A surface Al atom (bonded to 7 Al, and to Cl and W of the adsorbate; 0.3 Å above the adsorbate-free surface's top heavy atom) beside intact adsorbed WCl5 on clean Al(111) (adsorption density 0.91 nm⁻²) was studied in r2SCAN+rVV10 (remark: may be in another magnetic state), where its shortest bond length Al-Al equals 2.77 Å, its longest bond length Al-Al equals 3.02 Å, its bond length Al-Cl (to the adsorbate) equals 2.28 Å and its bond length Al-W (to the adsorbate) equals 3.08 Å.